First-principles data

- RuRhPt2Al4 (P4mm): HSE06 volume per atom 13.7 Å3/atom
- TiIr₂Al (I4/mmm, tetragonal): PET-OMat-S (machine-learned potential) elastic stiffness c44 104.4 GPa, Poisson's ratio (Hill) 0.303, polycrystalline longitudinal sound velocity 5.251 km s⁻¹, aggregate shear-wave velocity VS 2.789 km s⁻¹, elastic Debye temperature θD 380.5 K
- Hf4NbMoC6 (C2/m): WC DOS within ~0.4 eV of EF 0.269 states/eV per atom
- GeSi3 (P3m1), +2.4% biaxial strain in the (0001) plane, other dimensions held: HSE06 calculated bandgap 0.97 eV